DFT results

When an In atom (with a share of the trapped electrons; neighbours O at 2.14, 2.24, 2.25 and 2.48 Å; nearest metal In at 2.86 Å; 1.78 Å from the defect) at an O vacancy holding one H (charge -1; as H on metal; the missing O was bonded to 2 In and 1 Ga; nearest metals In at 1.8 Å, Ga at 2.1 Å, In at 2.4 Å, In at 3.5 Å and Ga at 3.5 Å) in amorphous InGaZnO4 generated with a cooling rate of 270 K/ps is calculated with LAK on r²SCAN geometries (remark: such values missed their lab check, which had only other elements; a learned potential made the glass; it may ionize in a larger cell; metals trap two of the electrons, and in HSE06 such forms are almost never as stable as charge +1), the quadrupole coupling C_Q of ¹¹⁵In is 302 MHz and the field-gradient asymmetry η is 0.81.